cubic VLuBa$_2$O$_6$ (#225) by DSH => calculated electronic band gap 3.65 eV